Simulation summary

## monoclinic HfZr2GeO8 (P2/m)
DFT (PBEsol) results
volume: 11.8 Å³/atom